Computed values

- MoTaTe₄, two-dimensional crystal: PET-OMAD-S (machine-learned potential) formation enthalpy -0.28 eV atom⁻¹
- Ga4Sb2AsP in P-42m: PET-MAD-S 1.6 (machine-learned potential) formation enthalpy -0.31 eV atom⁻¹
- Ag3Zn3CdSn in Pmm2: DFT (PBE) (remark: doubtful: it includes the strain energy of another functional's geometry) formation enthalpy 0.05 eV atom⁻¹
- Co₃Pt₂ in C2/m, monoclinic: DFT (PBEsol) formation enthalpy -0.05 eV atom⁻¹